Simulation summary

intermetallic LaAg4In8 [I4/mmm, no. 139] by r2SCAN -> ħω_p (intraband, unscreened) 4.83 eV, minimum unscreened plasma energy over polarizations 4.56 eV, lowest-energy plasmon 10.83 eV, plasmonic figure of merit −ε′/ε″ at 633 nm 0.70, solar absorptance at zero transmittance 25 %, visible transmittance T_vis at a film thickness of 10 nm 16 %
intermetallic BaMg2AgAu4 [R-3m, no. 166] by r2SCAN -> ħω_p (intraband, unscreened) 4.51 eV, minimum unscreened plasma energy over polarizations 2.16 eV, plasmonic figure of merit −ε′/ε″ at 633 nm 0.65, solar absorptance at zero transmittance 31 %, visible transmittance T_vis at a film thickness of 10 nm 22 %, hyperbolic bandwidth 0.00 eV
NpCo2 [R3m] by r2SCAN -> ħω_p (intraband, unscreened) 1.23 eV, lowest-energy plasmon 11.10 eV, solar absorptance at zero transmittance 38 %, visible transmittance T_vis at a film thickness of 10 nm 15 %, hyperbolic bandwidth 0.00 eV, mean imaginary part of the interband dielectric function from 800 to 2500 nm 60
intermetallic Ag5Zn2Sn [I4/mmm, no. 139] by r2SCAN -> ħω_p (intraband, unscreened) 7.36 eV, minimum unscreened plasma energy over polarizations 6.99 eV, lowest-energy plasmon 9.78 eV, plasmonic figure of merit −ε′/ε″ at 633 nm 1.9, solar absorptance at zero transmittance 20 %, visible transmittance T_vis at a film thickness of 10 nm 31 %
lanthanum scandium cobalt boride LaScCo4B4 [P4/mmm, no. 123] by r2SCAN -> ħω_p (intraband, unscreened) 2.94 eV, minimum unscreened plasma energy over polarizations 2.84 eV, lowest-energy plasmon 14.44 eV, solar absorptance at zero transmittance 44 %, visible transmittance T_vis at a film thickness of 10 nm 27 %, hyperbolic bandwidth 0.00 eV
cobalt germanide CoGe [P63/mmc, no. 194] by r2SCAN -> ħω_p (intraband, unscreened) 5.77 eV, minimum unscreened plasma energy over polarizations 4.47 eV, lowest-energy plasmon 19.11 eV, plasmonic figure of merit −ε′/ε″ at 633 nm 0.28, solar absorptance at zero transmittance 42 %, visible transmittance T_vis at a film thickness of 10 nm 40 %
strontium nickel tin antimonide SrNi2SnSb [P4/nmm, no. 129] by r2SCAN -> ħω_p (intraband, unscreened) 4.59 eV, minimum unscreened plasma energy over polarizations 4.17 eV, lowest-energy plasmon 14.04 eV, plasmonic figure of merit −ε′/ε″ at 633 nm 0.40, solar absorptance at zero transmittance 43 %, visible transmittance T_vis at a film thickness of 10 nm 47 %
intermetallic Y2RuRhGa [Imm2, no. 44] by r2SCAN -> ħω_p (intraband, unscreened) 3.90 eV, minimum unscreened plasma energy over polarizations 3.10 eV, lowest-energy plasmon 13.00 eV, solar absorptance at zero transmittance 44 %, visible transmittance T_vis at a film thickness of 10 nm 29 %, hyperbolic bandwidth 0.00 eV